Simulation summary

r2SCAN predicts that the (10-11) surface of Ag2Cu5 (R-3m) (11.5 Å film) has a calculated band gap of 0.00 eV.
r2SCAN+SOC gives a (100) slab of lutetium copper arsenide LuCuAs₂ (P4/nmm, #129) (3.8 Å film) a calculated band gap of 0.00 eV.
MGGAC gives the indium cobalt nickel antimonide In₂CoNiSb₂ (R3m, #160) a calculated band gap of 0.00 eV.
r2SCAN predicts that the tantalum iron germanide TaFeGe (P6₃mc, #186) has a calculated band gap of 0.00 eV.